Calculated properties

Mg at the Al position in AlSb (at the allowed chemical potentials that minimize its formation energy) was studied in r2SCAN+rVV10 with HSE06 band edges, where its formation energy with Fermi level in mid gap equals 0.21 eV. A H vacancy in C₆H₄Ag₂N₂O₅ (P2₁/c, #14) (position 4e, fractional coordinates 0.16, 0.51, 0.37, with the crystal's decomposition phases as atomic reservoirs) was studied in r2SCAN+rVV10 with HSE06 band edges, where its formation energy with Fermi level in mid gap equals 1.39 eV. Within r2SCAN with HSE06 band edges, Cl at the O position in CaAs₂O₆ (P3̄1m, #162) (at the allowed chemical potentials that minimize its formation energy) is found to have a formation energy with Fermi level in mid gap of 2.13 eV. Vanadium at the Be position in antifluorite Be₂C (at the allowed chemical potentials that minimize its formation energy) was studied in r2SCAN with HSE06 band edges, where its formation energy with Fermi level in mid gap equals 4.19 eV.